Calculated properties

baddeleyite-type HfO2, Sc substitutional on Hf paired with a H interstitial defect, charge +1, spin 1/2, about C1 symmetry, nucleus: O with 2 Hf at 2.15 to 2.19 Å and 1 Sc at 2.27 Å, with the most spin | DFT-HSE06 | principal ¹⁷O hyperfine value (smallest in size): 74.2 MHz | principal ¹⁷O hyperfine value (middle in size): 74.7 MHz | principal ¹⁷O hyperfine value (largest in size): -285 MHz | core-polarization part of the isotropic ¹⁷O hyperfine coupling: 102 MHz
monoclinic ZrO2, Ta substitutional on Zr paired with a H interstitial defect, charge -1, spin 1/2, about C1 symmetry, nucleus: O with 3 Zr at 2.14 to 2.23 Å and 1 Ta at 2.23 Å, 2.23 Å from the atom with the most spin | DFT-HSE06 | principal ¹⁷O hyperfine value (smallest in size): 2.52 MHz | principal ¹⁷O hyperfine value (middle in size): 4.67 MHz | principal ¹⁷O hyperfine value (largest in size): -6.38 MHz | core-polarization part of the isotropic ¹⁷O hyperfine coupling: 1.03 MHz